Simulation summary

Within r²SCAN with half a core hole, an O atom (neighbours Zn at 2.07 Å (which has 4 O), Zn at 2.07 Å (4 O), In at 2.09 Å (4 O), In at 2.21 Å (5 O); 2.73 Å from the defect) at an O vacancy (charge +2; the missing O was bonded to 2 In, 1 Ga and 1 Zn; nearest metals Zn at 1.9 Å, Ga at 2.0 Å, In at 2.3 Å, In at 3.1 Å and In at 3.6 Å) in low-density a-InGaZnO$_4$ model with ρ = 5.24 g·cm⁻³ (broadening = 1 eV, energy calibrated to expt. ZnO peak) (remark: not checked against measurements; a learned potential made the glass; includes a lasting rearrangement of the glass) is found to have an oxygen K-edge photoabsorption cross section at peak 1 of 4 of 1.14 Mb, a cross section at the 2nd of 4 maxima in the O K-edge NEXAFS of 0.80 Mb, an O K-edge absorption cross section at the 3rd of 4 peaks of 0.65 Mb and an O K-edge XAS intensity at the top of peak 4 of 4 (as a cross section) of 0.64 Mb.